amorphous In-Ga-Zn-O (In:Ga:Zn = 1:3:6), O atom (bonded to 2 Ga and 2 Zn; 3.54 Å from the defect) at interstitial H (charge +1; as a hydroxyl; nearest metals Zn at 2.5 Å, Zn at 2.5 Å, Zn at 2.5 Å, In at 2.6 Å and Zn at 3.1 Å) by r2SCAN (remark: not checked against measurements; a learned potential made the glass; without the cell's charged background, about 0.2 eV higher per unit of positive charge; with the core hole its sign may differ) -> initial-state chemical shift of the O 1s binding energy from its mean in the defect-free film 0.50 eV, initial-state ΔBE(O 1s) vs. the same atom without the defect -0.02 eV
diamond cubic Si (Fd$\bar{3}$m), v$_{Si}$-v$_{Si}$, charge -1, spin 1/2, about Cs symmetry, nucleus: Si with 3 Si at 2.34 to 2.35 Å, with the most spin by HSE06 (remark: the ground state is unsure; may not be the lowest state of this charge; may be spin-contaminated; not the lowest state that a search found) -> N↑ − N↓ in the atom's Voronoi cell 0.437 electrons, l = 0 projected spin population in the atom's PAW sphere 0.041 electrons, PAW-sphere p spin population of the atom 0.139 electrons
Al-doped rutile TiO$_{2}$ with 2 Al replacing Ti and 1 O vacancy per 8 formula units, lowest arrangement found, (101) film at -1% biaxial strain, space group P1, the ideal rutile cell's axes, single domain at 0 K and fixed strain by PBEsol (remark: the same calculation in r2SCAN+rVV10 missed its lab check; undoped rutile TiO2 comes out much too soft) -> smallest principal value of the zero-frequency dielectric tensor 28.5, intermediate principal component of the diagonalized static dielectric tensor 30.9, maximum static dielectric eigenvalue ε$_{max}$ 73.4
amorphous In-Ga-Zn-O (In:Ga:Zn = 1:3:2), O atom (bonded to 1 In, 1 Ga and 1 Zn at 1.85 to 2.14 Å), defect-free, quenched sample 1 by r2SCAN with semicore states (remark: such values missed their lab check; a learned potential made the glass) -> NQCC C_Q for ¹⁷O 4.74 MHz
gaseous AlFI2, name: fluorodiiodoaluminium by B2GP-PLYP-D3(BJ)//ωB97X-D3(BJ) (remark: not checked against measurements) -> E(neutral) − E(anion) with both at the neutral equilibrium geometry 0.26 eV, adiabatic electron affinity (AEA) 1.49 eV, anion VDE 2.53 eV
aqueous cleavage of the Al-O bond of [Al(OH)(H2O)4-OH2]²⁺ by water, 3 further explicit waters, in pure water, water exchange by B3LYP-D4/C-PCM (remark: this method missed its lab check; continuum solvation is poor at so high a charge; ωB97M-V's barriers on metals are below measured ones) -> G(top) − G(bottom) at 25 °C for the two points that set the ωB97M-V barrier 25.2 kJ mol⁻¹
InGaZnO$_{4}$ (P2/m), point defect v$_{In}$, with its cations ordered, in its lowest form at each charge by HSEsol (remark: not checked against measurements) -> (-3/-2) charge transition level above the VBM 1.38 eV, ∂(ε(-2/-3) − E$_{VBM}$)/∂P 0 meV/GPa, d(E$_{C}$ − E$_{T}$)/dp, -2/-3 level 23 meV/GPa
HfZrO4 (Cmmm), Sc on Hf's site by DD-RSH-CAM (remark: a lower state may be missing; the carriers may be the host's own; a charge may not be stable; a further charge may be stable; this method missed its lab check) -> most positive thermodynamically stable charge state 1 e